DFT results

r2SCAN+rVV10 run on monoclinic C3H9Cl2CuNO2 (P21/c, no. 14) finished: effective electron mass at 11° to the c direction = 34 m₀, electron mass parallel to the b-axis = 36 m₀